Computed values

Crystal  Functional  Remark  TS Ta···I distance (bond cleavage) [Å]  net Bader charge of the adsorbate at the transition state [e]  ZPE(TS) − ZPE(reactant state) [eV]
dissociation of adsorbed TaI5 into TaI4* and I* on Si-terminated TaSi2(10-12)  rev-vdW-DF2  the saddle has no imaginary mode on a rigid slab; the saddle is mainly another motion than the bond's breaking; further bonds break past the saddle  2.98  -0.70  -0.01